gaseous SbFBr2, name: dibromofluoroantimony by r2SCAN-D4//ωB97X-D3(BJ) (remark: not checked against measurements) -> vertical ionization energy 10.14 eV, adiabatic ionization energy 9.95 eV, vertical electron affinity 0.58 eV, adiabatic electron affinity 1.95 eV, anion vertical detachment energy 3.42 eV